Simulation summary

When HCl adsorbed at 0.6 nm⁻² on hydroxylated bixbyite In₂O₃(111) bearing 3.4 bridge-bonded OH per nm² (1.78 nm² cell) is calculated with r2SCAN+rVV10 (remark: a rebuilt layer, which a real surface needn't reach; from a provisional projection), the mean H-O ICOHP for added H bonded to 1 O is -8.35 eV and the mean ICOBI per H–O bond, added H with 1 O neighbours is 0.64.